Calculated properties

* YZnInTe3 (space group #63): r2SCAN+rVV10 (remark: the crystal is unstable) energy required to release Te as the elemental solid 0.44 eV per Te atom
* K2AgCuF6 (space group #14): r2SCAN meta-GGA heat of formation -2.2 eV/atom
* ZrBeC (space group #194): DFT (PBE) crystal density 5.98 g/cm^3, energy relative to the most stable decomposition products 29 meV atom⁻¹, cohesive energy per atom 6.51 eV/atom, N(EF) 0.11 per eV per atom
* BaSr5O6 (space group Cmmm): r2SCAN meta-GGA heat of formation -2.9 eV/atom